{"formula": "hydroxylated rutile SnO2(110), with 4.7 terminal OH and 4.7 bridging OH per nm²", "case": "surface Sn atom (bonded to 5 O, and to O of the adsorbate; 2.0 Å below the adsorbate-free surface's top heavy atom) beside the adsorbed product of the step OH* + CF3COOH → O2CCF3* + H2O, coverage 0.78 per nm²", "xc": "PBEsol ΔSCF on r²SCAN+rVV10 geometries", "remark": "its lab check passed, but had no case like this; its calibration, in a metal, may not carry over; the product may have lower forms", "core-level Sn 3d5/2 binding energy (from the vacuum level of the adsorbate-free surface, calibrated to one measured line) [eV]": 492.05}